* Ga5AlAs5Sb (P3m1): GGA-PBEsol bulk modulus 65 GPa
* ordered Al0.5Ga0.5P (P-4m2): PET-MAD-S 1.6 (machine-learned potential) bulk modulus 79 GPa
* ordered Sb2S1.5Te1.5 (Cm): MACE-MPA-0+D3(BJ) (machine-learned potential) bulk modulus 44 GPa
* CdP2 (I4122): GGA-PBEsol bulk modulus 54 GPa
* LiCaHSiO4 (P21): MACE-MPA-0+D3(BJ) (machine-learned potential) bulk modulus 82 GPa
* B4P3N (Cm): GFN1-xTB (tight binding) bulk modulus 187 GPa
* Hf2Ti2CN3 (R3m): PET-OMat-S (machine-learned potential) bulk modulus 250 GPa
* Ba2CaPbO (P4/mmm): GGA-PBEsol bulk modulus 43 GPa
* TiV2C3 (Immm): PET-MAD-S 1.6 (machine-learned potential) bulk modulus 233 GPa
* YSc2AlN4 (P2/m): GGA-PBEsol bulk modulus 201 GPa
* zincblende GaN: GGA-PBE bulk modulus 171 GPa [experimental value: GaN (wurtzite, P63mc): bulk modulus 187 GPa (high-pressure X-ray diffraction)]
* MgO (Fm-3m): PBE+D3 bulk modulus 152 GPa [experimental value: bulk modulus 163 GPa (periclase, adiabatic)]
* In4Se3S (R3m): PBE+D3(BJ) bulk modulus 28 GPa
* YTi2S4I (P4/mmm): GGA-PBEsol bulk modulus 63 GPa
* HfGeO4 (C2/m): MACE-MPA-0 (machine-learned potential) bulk modulus 141 GPa [experimental value: HfGeO4 (I41/a): bulk modulus 242 GPa]
* Ag (Fm-3m): GGA-PBE bulk modulus 92 GPa [experimental value: bulk modulus 103.6 GPa (fcc, 298 K)]
* ordered Sc0.5In0.5N (P3m1): r²SCAN bulk modulus 142 GPa
* CuAgIn2Se4 (I-4): GGA-PBE bulk modulus 49 GPa
* ordered Sn0.5Si0.5O2 (C2): SevenNet-0 (machine-learned potential) bulk modulus 27 GPa
* Na3Ag2Cl5 (Immm): PET-OMat-S (machine-learned potential) bulk modulus 30 GPa
* ordered Al0.75Ga0.25As (P-43m): PW91 bulk modulus 67 GPa
* Fe2Co3Ni3 (Pmmm): PET-OMat-S (machine-learned potential) bulk modulus 179 GPa
* Ga3PAsSb (P3m1): PET-OMat-S (machine-learned potential) bulk modulus 55 GPa
* Mg4AgAu3 (Im-3m): PBE+D4 bulk modulus 84 GPa